Computed values

Compound, Space group, System, Method, Remark, Result
ordered Mg₀.₇₅Cd₀.₂₅Te, "P-43m, No. 215", "N_{Te} center, alloy with an ordered atomic arrangement", r2SCAN+rVV10 with HSE06 band edges + a polaron self-interaction correction, "spin-orbit coupling matters here, and is left out; the host's gap may be too narrow; this method missed its lab check", transition level above valence band (0/-1) 0.38 eV; transition level below conduction band (0/-1) 2.37 eV
amorphous Zr₂Al₂O₇ network, -, "one Ar atom, min.-energy site, 1 cell, d(center–nearest atom) = 2.15 Å in pristine glass, min. contact d(Ar···O) = 2.60 Å", rev-vdW-DF2 on r2SCAN+rVV10 geometries, not checked against measurements; a learned potential made the glass, "solution energy (from the free gas, negative if bound) 1.35 eV"
polar orthorhombic (Pca21) Hf0.25Zr0.75O2 with Si on 6.25% of the cation sites, -, "stress-free, one quasi-random Zr23Hf7Si2O64 cell, single domain, axis 1 the long one and 3 along the polarization as counted from fluorite", DFT-PBEsol, "not checked against measurements; a more distorted form of the stress-free polar phase is lower; uncertain, as one strain is very soft", piezoelectric constant d33 -3.4 pm/V; piezoelectric constant d31 -5.1 pm/V; piezoelectric constant d32 -2.0 pm/V; piezoelectric constant d15 -10.0 pm/V; piezoelectric constant d24 14.4 pm/V
(0001) surface of AlN with three fluorine atoms for every four outermost aluminum atoms, -, "surface Al atom (bonded to F and 3 N; 1.7 Å below the adsorbate-free surface's top heavy atom; one of 2 alike) beside reacted InMe3 (split into C2H6In (on Al and F) and CH3 (on Al)), adsorption density 1.00 nm⁻²", HSE06 ΔSCF on r2SCAN+rVV10 geometries, "its lab check passed, but had no case like this; the slab has an unscreened polarization field; the slab's own field lowers the top's lines by roughly 0.55 eV against the substrate's; other products may be lower", core-level Al 2p3/2 binding-energy shift (relative to the substrate's own line) -0.51 eV
NiSi₂, "Fm-3m, No. 225", La_{Si} center, PBEsol on r2SCAN geometries, not checked against measurements, solution energy (against bulk La and bulk Si) 2.99 eV
gas-phase dissociative ionization e⁻ + ScCl2(NEt2) → ScCl2 + NEt2⁺ (rearranged) + 2 e⁻, -, -, CCSD(T)//ωB97X-D3(BJ), not checked against measurements, thermochemical threshold energy at 0 K 9.51 eV
"a single Cr adatom on bare CoSi2(111), ending in a Si-Co-Si trilayer", -, -, transition-state theory on RPBE with r2SCAN+rVV10's prefactor, the same calculation in r2SCAN+rVV10 missed its lab check on barriers; functionals disagree on its spin, rate per path of hopping in the easiest direction (25 °C) 3.7e-07 s⁻¹; rate per path of hopping in the easiest direction (100 °C) 0.0029 s⁻¹; rate per path of hopping in the easiest direction (250 °C) 78 s⁻¹; rate per path of hopping in the easiest direction (400 °C) 22000 s⁻¹
"Cd-doped InAlP₂ (P-4m2, 6.25% of In sites substituted, 6.8×10²⁰ cm⁻³)", -, "long-range-ordered alloy, regularly spaced neutral dopants, constrained to the pristine r2SCAN cell, no SO coupling", HSE06 on r2SCAN geometries, not checked against measurements, Fermi level below the valence band edge 0.217 eV; Fermi level below the conduction band edge 2.417 eV
reaction in water with H₂O and SiF₃(OGa(OH)₂(H₂O)) as reactants and SiF₃(OH) and Ga(OH)₃(H₂O) as products, -, "purely implicit solvation in pure water, undissociated molecules at 1 M", LC-ωPBE-D3(BJ)/SMD//B3LYP-D4, checked against only a few measurements, Gibbs energy of reaction at 25 °C 22.9 kJ/mol
amorphous gallium zinc oxide with an atomic Ga:Zn ratio of 1:1, -, "Ga atom (bonded to 4 O; 3.06 Å from the defect) at interstitial H (charge -1; as H on metal; nearest metals Zn at 1.7 Å, Zn at 1.8 Å, Ga at 3.0 Å, Ga at 3.1 Å and Ga at 3.1 Å)", LAK on r2SCAN geometries, such values missed their lab check; a learned potential made the glass; usually not the lowest form at this charge, quadrupole coupling C_Q of ⁷¹Ga -17.2 MHz
otherwise H-covered Ge(001)-2×1, -, "reaction SiCl3* + H* → SiCl2* + HCl(g) (elimination from an adsorbed fragment; the group's Cl leaves with the other site's H, and its Si atom bonds to that site) at neighbouring atoms of two dimers in one row (Ge-SiCl3 and Ge-H), 2.56 nm² cell", RPBE//r2SCAN+rVV10, not checked against measurements, "reaction energy (to the separated products) 1.28 eV; reaction energy (to the adsorbed products, before desorption) 1.38 eV; desorption energy of the gaseous product -0.11 eV"
Al-site Ru in the Σ5 (210)/[001] symmetric tilt GB of RuAl with the CsCl structure, -, 0.84 at/nm² of solute, LDA + Landauer transport, the same calculation in r2SCAN missed its lab check on pure metals' clean boundaries; what a magnetic solute adds depends strongly on the functional; the functionals differ on the solute's moment; may not be converged; its magnetic state is unsure, specific resistance added to the clean boundary's 0.080 fΩ m²; specific resistance 1.76 fΩ m²; mean electron reflection probability 70.2 %; Landauer conductance per area 0.3988 ×10¹⁵ S/m²
Si₀.₅Ge₀.₅(100) 2×1 with a single Cl bonded to each dimer atom, -, "etch step (*Ge)SiCl3 + Cl(g) → *Ge• + SiCl4(g) (Cl• breaking the last Si-Ge back bond, from the Si side; once the site has reacted with 2 Cl2), at a site where one Si atom starts bonded to Cl at 2.07, Cl at 2.07, Cl at 2.09, Cl at 2.68, Ge at 2.55 Å, 1.22 nm² cell", HSE06-D3(BJ)//r2SCAN+rVV10, not checked against measurements; includes the strain of a crowded layer; one random arrangement of the alloy; other bonds change too, desorption energy of the gaseous product 0.40 eV
pristine (110) surface of rutile TiO₂, -, "ordered monolayer of the amine C18H39N (R-NH2 → RNH2*, R = octadecyl), 2.61 molecules per square nanometre, with 1 in the computational cell", rev-vdW-DF2, this kind of calculation missed its lab check; sensitive to the slab's thickness; such tilts were far too large, tilt of the tails from the surface normal 63 degrees
Ti₂AlN, "P6₃/mmc, No. 194", Ir_{Al} center, optB86b-vdW on r2SCAN geometries, not checked against measurements, solution energy (against bulk Ir and bulk Al) -0.21 eV
HfSiO₄, "I4₁/amd, No. 141", "Co_{Hf} center, spin-polarized, total moment 3 μB at charge state -2 and 2 μB at charge state -3", DFT-r2SCAN, such values missed their lab check, "relaxation energy (charge -2, from the geometry of charge -3) 1.05 eV; Huang Rhys factor (charge -2, from the geometry of charge -3) 28; effective phonon energy (charge -2, along the -2/-3 configuration coordinate) 29 meV; effective phonon energy (charge -3, along the -2/-3 configuration coordinate) 24 meV; emission width at 0 K (hole capture at charge -3) 0.54 eV"
monoclinic ZrO₂, -, "W_{Zr} center, charge +1, spin 1/2, about C1 symmetry, nucleus: W with 7 O at 1.91 to 2.24 Å, part of the defect and with the most spin", PBEsol on HSE06 geometries, "transition-metal guests' couplings missed their lab check; much of the isotropic part may be the PAW potential's error; the PAW potential made test molecules' isotropic parts too large; the orbital term is left out, and may be large; the isotropic part lacks core polarization", isotropic ¹⁸³W hyperfine coupling a -103 MHz
amorphous indium gallium oxide with an atomic In:Ga ratio of 1:5, -, "Ga atom (bonded to 4 O at 1.78 to 1.91 Å), pristine, quenched model 3", LAK on r2SCAN geometries, such values missed their lab check; a learned potential made the glass, quadrupole coupling C_Q of ⁷¹Ga 20.9 MHz
"Sn–O bond scission in Sn(OH)-OSnOH, a molecular model of SnO, via acidic hydrolysis with H₃O⁺ in water", -, "with 3 extra water molecules treated explicitly, 1 mol L⁻¹ etchant, via hydrolysis", r2SCAN-D4/SMD//B3LYP-D4, "this method missed its lab check; no saddle was found, so a constrained structure stands in for it; includes the metal's uptake of water; the metal may hold too few waters; forms with a further bridge, which can be much lower, were left out", "Gibbs energy of the transition state relative to the separated reactants (Sn-O forms and Sn-O breaks, 25 °C) -77.8 kJ/mol"
GaAs (F-43m) with F on 6.25% of the As sites (1.4×10²¹ cm⁻³), -, "neutral dopant superlattice, r2SCAN cell parameters of the undoped host, mm2 (C_2v) symmetry at the dopant, SOC excluded", HSE06 on r2SCAN geometries, not checked against measurements; the host is distorted throughout the cell, energy of the conduction valley at L relative to the band edge (undoped host) 0.414 eV; change on doping in the energy of the conduction valley at L relative to the band edge -0.182 eV
alpha-quartz GeO₂, "P3₁21, No. 152", "(Al_{Ge} + Va_{O}) complex, charge +1, atom: O with 3 Ge at 1.85 to 2.01 Å, 2.0 Å from the defect", r2SCAN ΔSCF, such values missed their lab check, core-level O 1s binding-energy shift (relative to the perfect crystal) 1.65 eV; initial-state part of the O 1s shift (relative to the perfect crystal) 2.01 eV; final-state (screening) part of the O 1s shift (relative to the perfect crystal) -0.36 eV
gaseous AlCpMe2, -, name: (cyclopentadienyl)dimethylaluminium, G0W0@ωB97X-D3(BJ)//ωB97X-D3(BJ), not checked against measurements, "binding energy of occupied level 2 (counted from the highest, with levels of like energy grouped) 9.4 eV; binding energy of occupied level 3 (counted from the highest, with levels of like energy grouped) 10.2 eV; binding energy of occupied level 4 (counted from the highest, with levels of like energy grouped) 11.2 eV; binding energy of occupied level 5 (counted from the highest, with levels of like energy grouped) 13.2 eV; binding energy of occupied level 6 (counted from the highest, with levels of like energy grouped) 13.4 eV; binding energy of occupied level 7 (counted from the highest, with levels of like energy grouped) 13.6 eV"
"initially bare Al(110), then modified (added O: 26.7 per nm²)", -, "recoil ejection of O from the surface, kick along the outward normal to the O atom, which has 2 O-Al bonds to the surface and is outermost, 0.90 nm² cell at 0 K", r2SCAN+rVV10 on r2SCAN geometries, the same calculation in r2SCAN missed its lab check on differences between elements' cohesive energies, frozen-atom removal energy (to take neutral O far away with every atom frozen) 9.01 eV
amorphous InGaZnO_x (In/Ga/Zn molar ratio 2/1/3), -, "O atom (bonded to 2 In, 1 Ga and 1 Zn; to 1 In, 1 Ga and 1 Zn without the defect; 3.75 Å from the defect) at an O vacancy holding one H (charge +1; as H on metal; the missing O was bonded to 1 Ga and 2 Zn; nearest metals Ga at 1.8 Å, Zn at 1.9 Å, Zn at 2.1 Å, Zn at 2.9 Å and Ga at 3.3 Å)", DFT-r2SCAN, "not checked against measurements; a learned potential made the glass; without the cell's charged background, about 0.2 eV higher per unit of positive charge; with the core hole its sign may differ", initial-state O 1s binding-energy shift (relative to its element's mean in the defect-free film) 0.08 eV; initial-state O 1s binding-energy shift (relative to the same atom without the defect) 0.07 eV
HfO2, Pca21, "N on O's site next to Si on Hf's site, charge 0, spin 1/2, on the O site with 3 Hf at a mean 2.10 Å, about C1 symmetry, nucleus: Hf with 6 O at 2.10 to 2.22 Å and 1 N at 2.24 Å, 2.24 Å from the atom with the most spin", PBEsol on HSE06 geometries, this charge is never the stable one; the electron may be partly the host's own, net spin on the atom (in its Voronoi cell) -0.001 electrons
ferroelectric Pca2_1 Hf₀.₅Zr₀.₅O₂(001) film sandwiched between Mo(110) electrodes under short-circuit conditions, -, "8-cation-plane ordered-alloy film, bcc Mo electrodes strained to the film's in-plane lattice, abrupt monodomain model, P referenced to cubic fluorite, top electrode's interfacial plane replaced by W, polarization directed away from the top interface", LDA on r2SCAN+rVV10 geometries, not checked against measurements, out-of-plane electric field in the film (negative if it opposes the polarization) 0.5 MV/cm
amorphous InGaZnO_x (In/Ga/Zn molar ratio 1/3/2), -, "Zn atom (bonded to 3 O at 1.82 to 1.97 Å), pristine, quenched model 8", r2SCAN with semicore states, such values missed their lab check; a learned potential made the glass, quadrupole coupling C_Q of ⁶⁷Zn 48.0 MHz
reaction Ir(acac)(CO)2* + O* → Ir(acac)(CO)* + CO2* on Ir(111) precovered with 7.4 O per nm², -, "1.61 nm² cell, acac: acetylacetonate", rev-vdW-DF2, "this method missed its lab check on clean surfaces' barriers; the clean surface's value is doubtful; the barrier may be too low, as DFT didn't follow the whole path; the clean surface's cell may differ in width", "energy of the transition state less that on the clean surface, both relative to the gas 2.05 eV"
α-cristobalite SiO₂(101) surface with 4.9 single silanols/nm², -, "etch step (*O)3SiF + HF(g) + H2O(g) → (*O)2SiF2 + *OH + H2O(g) (HF breaking the Si-O back bond, with H2O as the proton's relay; biaxially strained by +2%), 1.70 nm² surface cell", r2SCAN+rVV10, not checked against measurements, "co-adsorption energy of both molecules before reaction (negative if bound) -1.35 eV; reaction energy (from the separated reactants to the separated products) -0.17 eV; reaction energy (from the separated reactants to the separated products, at the best site found) -0.45 eV; reaction energy (from the separated reactants to the adsorbed products, before desorption) -0.75 eV"
reaction of Mo(OH)₃Cl with H₂O to form Mo(OH)₄ and HCl in the gas phase, -, -, collision-limit rate theory on PBE0-D3(BJ)//ωB97X-D3(BJ), "the same calculation in ωB97M-V missed its lab check on rates; no saddle was found, and the real rate may be far lower", "log10 of an upper bound on the rate constant in cm³ molecule⁻¹ s⁻¹ (100 °C, high-pressure limit) -19.4; log10 of an upper bound on the rate constant in cm³ molecule⁻¹ s⁻¹ (200 °C, high-pressure limit) -17.1; log10 of an upper bound on the rate constant in cm³ molecule⁻¹ s⁻¹ (300 °C, high-pressure limit) -15.6; log10 of an upper bound on the rate constant in cm³ molecule⁻¹ s⁻¹ (400 °C, high-pressure limit) -14.5"
amorphous gallium zinc oxide with an atomic Ga:Zn ratio of 2:1, -, "O atom (bonded to 3 Ga; 3.96 Å from the defect) at an O vacancy with one H 4.1 Å away (charge -1; as H on metal; the missing O was bonded to 2 Ga and 1 Zn; the metals nearest to the vacant site are Zn at 1.3 Å, Ga at 1.4 Å, Ga at 2.5 Å, Ga at 3.3 Å and Ga at 3.7 Å)", DFT-r2SCAN, "not checked against measurements; a learned potential made the glass; metals trap two of the electrons; includes a lasting rearrangement of the glass; without the cell's charged background, about 0.2 eV higher per unit of positive charge; with the core hole its sign may differ", initial-state O 1s binding-energy shift (relative to its element's mean in the defect-free film) 0.54 eV; initial-state O 1s binding-energy shift (relative to the same atom without the defect) 0.12 eV
hexagonal La₂O₃, -, "(Ge_{La} + N_{O}) complex, charge +1, spin 1/2, on the O site with 4 La at a mean 2.39 Å, about C1 symmetry, nucleus: Ge with 3 O at 1.78 to 1.82 Å and 1 N at 1.83 Å, part of the defect, 1.83 Å from the atom with the most spin", DFT-HSE06, this charge is never the stable one; the isotropic part lacks core polarization, principal ⁷³Ge hyperfine value (smallest in size) 22.1 MHz; principal ⁷³Ge hyperfine value (middle in size) 23.6 MHz; principal ⁷³Ge hyperfine value (largest in size) 24.3 MHz